With PBEsol on HSE06 geometries, we obtain for substitutional Au adjacent to Mn in an interstitial position in Si (spin-5/2 defect with charge -1 in a roughly C_3v configuration) (remark: not a gapped ground state in this method; sensitive to the k-mesh) a total spin-up minus spin-down population of the Au atoms of 0.07 electrons, a total spin-up minus spin-down population of the Mn atoms of 3.18 electrons and a total spin-up minus spin-down population of the Si atoms of 1.75 electrons.